First-principles data

Within r²SCAN, Cu substituting for Si at the Σ5 (310)[001] symmetric tilt grain boundary in fluorite CoSi2 (number of solute atoms per unit GB area = 1.12 nm⁻²) (remark: a lower structure may exist) is found to have a min. Cu-Co interatomic distance, d_min of 2.37 Å, a min. Cu-Si interatomic distance, d_min of 2.38 Å, a net Bader charge of the Cu solute atom of -0.28 e and a Δδ_n (normal expansion, relative to clean GB) of 0.00 Å.